First-principles data

## Zn2GaPN4 [Pmn21]
DFT (r2SCAN) results
calculated band gap: 2.62 eV

## intermetallic Sc4Ru3In [P4/mmm]
DFT (r2SCAN) results
bulk modulus B: 129 GPa

## Ba2Sr3Ni2Sc4Si2O10 [I4/mmm]
DFT (r2SCAN) results
modulus of elasticity in shear: 56 GPa
Young's modulus (Y): 143 GPa

## Hf2ZrN (hafnium zirconium nitride) [Cmmm]
DFT (r2SCAN) results
average volume per atom: 17.6 Å³/atom